Simulation summary

Within SevenNet-0 (machine-learned potential), the (11-20) face of C40 NbSi2 [P6422, #181] (6.4 Å film) is found to have a surface energy per unit area of 1.6 J/m².
Hf2SiAsTe2 [P-4m2] was studied in DFT-LDA, where its bulk modulus B equals 55 GPa.
Within DFT-LDA, a neutral B monovacancy in Ca3Ir2B [C2/c, #15] (24-atom cell, from the pure elements) (remark: doubtful: it includes the strain energy of another functional's geometry) is found to have a defect formation energy of 1.9 eV.
Within HSE06+D3(BJ), a neutral Ta vacancy (site 2 of 2) in Ta2WVS8 [Pmm2] (24-atom cell, from the pure elements) (remark: doubtful: it includes the strain energy of another functional's geometry) is found to have a defect formation energy of 6.7 eV.
Within r2SCAN+D3(BJ), the (11-20) surface of RbLiSnCl6 [P312] (9.7 Å film) is found to have a surface energy per unit area of 0.3 J/m².
A N dopant on a Se site in NaCl-type SnSe (1 in 16) was studied in WC, where its calculated energy gap between occupied and unoccupied states equals 0.000 eV.
Neutral antisite Co on the Ni sublattice in Co2Pt3Ni [P-3, #147] (36-atom cell) was studied in PBEsol+DMFT, where its largest long-lived d-shell local moment in the paramagnetic state equals 1.434 μB and its instantaneous d-shell moment (maximum over sites) equals 1.842 μB.
P substituting for Te (6-fold site) in hexagonal Sb2Te [P-3m1] (1 in 12) was studied in r2SCAN+D3(BJ), where its cell length a equals 4.278 angstrom, its c-axis length equals 17.83 angstrom, its ⟨d_NN⟩ (dopant site, 6-fold coordination) equals 2.996 angstrom and its ΔV/V (per-atom volumes) equals -1.238 %.